With r²SCAN, we obtain for K₂Pb(SeO₄)₂ (No. 166) a 3p orbital population per K atom (occupied states) of 6.0, a potassium 3p band centre (filled states only, valence band top at zero) of -11.08 eV, a 6s orbital population per Pb atom (occupied states) of 1.9, a lead 6s band centre (filled states only, valence band top at zero) of -5.02 eV, a 6p orbital population per Pb atom (occupied states) of 0.8 and a lead 6p band centre (filled states only, valence band top at zero) of -2.97 eV.
Calculations on Sc6RuZn3 (P21/m) with r²SCAN yield a 3d orbital population per Sc atom (occupied states) of 2.0, an EF-referenced center of mass of the occupied Sc 3d partial DOS of -1.46 eV, a 4d orbital population per Ru atom (occupied states) of 7.5, an EF-referenced center of mass of the occupied Ru 4d partial DOS of -2.24 eV, a 3d orbital population per Zn atom (occupied states) of 9.9 and an EF-referenced center of mass of the occupied Zn 3d partial DOS of -7.15 eV.
Calculations on the potassium americium niobium oxide K₄AmNb₅O₁₅ (No. 12) with r²SCAN yield a 4d orbital population per Nb atom (occupied states) of 2.6, an EF-referenced center of mass of the occupied Nb 4d partial DOS of -6.02 eV, a 2p orbital population per O atom (occupied states) of 4.9 and an EF-referenced center of mass of the occupied O 2p partial DOS of -4.89 eV.
With r²SCAN, we obtain for Y2Co3Ga5 (Ibam) a 4d orbital population per Y atom (occupied states) of 2.2, an EF-referenced center of mass of the occupied Y 4d partial DOS of -2.42 eV, a 3d orbital population per Co atom (occupied states) of 7.9, an EF-referenced center of mass of the occupied Co 3d partial DOS of -1.64 eV, a 4s orbital population per Ga atom (occupied states) of 1.1 and an EF-referenced center of mass of the occupied Ga 4s partial DOS of -6.57 eV.
Calculations on Ba4Mn3ThO12 (R-3m) with r2SCAN+U yield a 5f orbital population per Th atom (occupied states) of 0.8, a thorium 5f band centre (filled states only, valence band top at zero) of -1.67 eV, a 2p orbital population per O atom (occupied states) of 5.0 and an oxygen 2p band centre (filled states only, valence band top at zero) of -1.94 eV.
With r²SCAN, we obtain for Sr₂CaAu₄Al₃ intermetallic (No. 115) a 5d orbital population per Au atom (occupied states) of 9.7, an EF-referenced center of mass of the occupied Au 5d partial DOS of -5.15 eV, a 3p orbital population per Al atom (occupied states) of 2.7 and an EF-referenced center of mass of the occupied Al 3p partial DOS of -2.65 eV.
Calculations on the barium strontium silicide BaSrSi₂ (No. 26) with r²SCAN yield a 5p orbital population per Ba atom (occupied states) of 6.0, an EF-referenced center of mass of the occupied Ba 5p partial DOS of -13.97 eV, a 3p orbital population per Si atom (occupied states) of 3.6 and an EF-referenced center of mass of the occupied Si 3p partial DOS of -2.44 eV.
Calculations on the lithium cerium thorium telluride Li₃CeTh₂Te₆ (No. 12) with r2SCAN+rVV10 yield a 5d orbital population per Ce atom (occupied states) of 2.0, a 4f orbital population per Ce atom (occupied states) of 1.3, an EF-referenced center of mass of the occupied Ce 4f partial DOS of -0.73 eV, a 6d orbital population per Th atom (occupied states) of 2.7, a 5f orbital population per Th atom (occupied states) of 0.5 and an EF-referenced center of mass of the occupied Th 5f partial DOS of -2.66 eV.
With r²SCAN, we obtain for Sc₂TiPd₅ intermetallic (No. 55) a 3d orbital population per Sc atom (occupied states) of 1.7, an EF-referenced center of mass of the occupied Sc 3d partial DOS of -2.87 eV, a 3d orbital population per Ti atom (occupied states) of 2.7, an EF-referenced center of mass of the occupied Ti 3d partial DOS of -2.29 eV, a 4d orbital population per Pd atom (occupied states) of 9.3 and an EF-referenced center of mass of the occupied Pd 4d partial DOS of -3.62 eV.
With r²SCAN, we obtain for the copper indium zirconium sulfide CuInZrS₃ (No. 11) a 3p orbital population per S atom (occupied states) of 4.7 and a sulfur 3p band centre (filled states only, valence band top at zero) of -3.41 eV.
With r2SCAN+U+rVV10, we obtain for the cobalt iron chloride Co₂FeCl₆ (No. 72) a 3d orbital population per Co atom (occupied states) of 7.2, a cobalt 3d band centre (filled states only, valence band top at zero) of -3.66 eV, a 3d orbital population per Fe atom (occupied states) of 6.2, an iron 3d band centre (filled states only, valence band top at zero) of -3.59 eV, a 3p orbital population per Cl atom (occupied states) of 5.6 and a chlorine 3p band centre (filled states only, valence band top at zero) of -2.78 eV.
With r²SCAN, we obtain for Sc₄CTe₂S (No. 10) a 5p orbital population per Te atom (occupied states) of 4.7, an EF-referenced center of mass of the occupied Te 5p partial DOS of -3.61 eV, a 3p orbital population per S atom (occupied states) of 4.8 and an EF-referenced center of mass of the occupied S 3p partial DOS of -5.34 eV.
With r²SCAN, we obtain for the calcium manganese nitride Ca₄MnN₄ (No. 2) a 3d orbital population per Mn atom (occupied states) of 5.1, a manganese 3d band centre (filled states only, valence band top at zero) of -3.52 eV, a 2p orbital population per N atom (occupied states) of 4.6 and a nitrogen 2p band centre (filled states only, valence band top at zero) of -3.02 eV.
Calculations on CaFe₂Sb₂(PO₄)₆ (No. 148) with r2SCAN+U yield a 3d orbital population per Fe atom (occupied states) of 5.6, an iron 3d band centre (filled states only, valence band top at zero) of -5.40 eV, a 5s orbital population per Sb atom (occupied states) of 0.7, an antimony 5s band centre (filled states only, valence band top at zero) of -10.03 eV, a 5p orbital population per Sb atom (occupied states) of 1.1 and an antimony 5p band centre (filled states only, valence band top at zero) of -6.76 eV.
With r2SCAN+rVV10, we obtain for the potassium silver barium bromide K₂AgBaBr₅ (No. 36) a 3p orbital population per K atom (occupied states) of 6.0, a potassium 3p band centre (filled states only, valence band top at zero) of -12.68 eV, a 4d orbital population per Ag atom (occupied states) of 9.9, a silver 4d band centre (filled states only, valence band top at zero) of -2.06 eV, a 5p orbital population per Ba atom (occupied states) of 6.0 and a barium 5p band centre (filled states only, valence band top at zero) of -11.89 eV.
Calculations on the strontium rhodium palladium nitride Sr₂RhPdN (No. 123) with r²SCAN yield a 4d orbital population per Rh atom (occupied states) of 8.0, an EF-referenced center of mass of the occupied Rh 4d partial DOS of -2.53 eV, a 4d orbital population per Pd atom (occupied states) of 9.7, an EF-referenced center of mass of the occupied Pd 4d partial DOS of -1.86 eV, a 2p orbital population per N atom (occupied states) of 4.3 and an EF-referenced center of mass of the occupied N 2p partial DOS of -4.22 eV.
Calculations on CrNi₂Pd₆ intermetallic (No. 69) with r²SCAN yield a 3d orbital population per Cr atom (occupied states) of 4.8, an EF-referenced center of mass of the occupied Cr 3d partial DOS of -2.19 eV, a 3d orbital population per Ni atom (occupied states) of 8.7, an EF-referenced center of mass of the occupied Ni 3d partial DOS of -2.06 eV, a 4d orbital population per Pd atom (occupied states) of 9.3 and an EF-referenced center of mass of the occupied Pd 4d partial DOS of -2.98 eV.
With r²SCAN, we obtain for Ta₅Fe₃ intermetallic (No. 193) a 5d orbital population per Ta atom (occupied states) of 4.1, an EF-referenced center of mass of the occupied Ta 5d partial DOS of -2.35 eV, a 3d orbital population per Fe atom (occupied states) of 6.8 and an EF-referenced center of mass of the occupied Fe 3d partial DOS of -2.24 eV.
Calculations on Sc(TeO₃)Cl (No. 62) with r²SCAN yield a 3p orbital population per Cl atom (occupied states) of 5.6, a chlorine 3p band centre (filled states only, valence band top at zero) of -1.16 eV, a 2p orbital population per O atom (occupied states) of 5.0 and an oxygen 2p band centre (filled states only, valence band top at zero) of -2.28 eV.
With r2SCAN+U, we obtain for FeNbMoO6 (P42nm) a 3d orbital population per Fe atom (occupied states) of 6.1, an iron 3d band centre (filled states only, valence band top at zero) of -3.34 eV, a 4d orbital population per Nb atom (occupied states) of 2.5, a niobium 4d band centre (filled states only, valence band top at zero) of -5.34 eV, a 4d orbital population per Mo atom (occupied states) of 3.5 and a molybdenum 4d band centre (filled states only, valence band top at zero) of -4.96 eV.
Calculations on ScCuIn₂ intermetallic (No. 63) with r²SCAN yield a 5p orbital population per In atom (occupied states) of 2.5 and an EF-referenced center of mass of the occupied In 5p partial DOS of -3.30 eV.
With r²SCAN, we obtain for TiMnCu4Zn2 (P4/mmm) a 3d orbital population per Zn atom (occupied states) of 10 and an EF-referenced center of mass of the occupied Zn 3d partial DOS of -7.38 eV.
Calculations on C₁₈H₁₃ClN₂O (No. 2) with r2SCAN+rVV10 yield a 2p orbital population per N atom (occupied states) of 3.4, a nitrogen 2p band centre (filled states only, valence band top at zero) of -3.71 eV, a 3p orbital population per Cl atom (occupied states) of 5.1 and a chlorine 3p band centre (filled states only, valence band top at zero) of -3.34 eV.
Calculations on the strontium chromium titanium oxide SrCr₃Ti₄O₁₂ (No. 204) with r2SCAN+U yield a 3d orbital population per Cr atom (occupied states) of 4.4, a chromium 3d band centre (filled states only, valence band top at zero) of -1.40 eV, a 3d orbital population per Ti atom (occupied states) of 1.9, a titanium 3d band centre (filled states only, valence band top at zero) of -5.28 eV, a 2p orbital population per O atom (occupied states) of 5.0 and an oxygen 2p band centre (filled states only, valence band top at zero) of -4.47 eV.